{"compound": "Pt3Cu2", "space_group": "P4/m", "method": "MEAM (force field)", "B0 [GPa]": 208}
{"compound": "monoclinic Ca2Li8As3P", "space_group": "Pm", "method": "PET-OMat-S (machine-learned potential)", "B0 [GPa]": 40}
{"compound": "monoclinic Ag4Al7", "space_group": "C2/m", "method": "DFT (PBEsol)", "B0 [GPa]": 98}
{"compound": "monoclinic ordered In0.6Ga0.4Te", "space_group": "C2/m", "method": "DFT (PBEsol)", "B0 [GPa]": 50}
{"compound": "orthorhombic Ca2NbN3", "space_group": "Cmc2_1", "method": "MACE-MPA-0 (machine-learned potential)", "B0 [GPa]": 88}
{"compound": "tetragonal NaZnHgGaO4", "space_group": "I-4", "method": "DFT (PBEsol)", "B0 [GPa]": 94}
{"compound": "tetragonal CaTa2Ru3", "space_group": "P4/mmm", "method": "SevenNet-l3i5 (machine-learned potential)", "B0 [GPa]": 137}
{"compound": "orthorhombic TaW5Mo6", "space_group": "Immm", "method": "EAM (force field)", "B0 [GPa]": 282}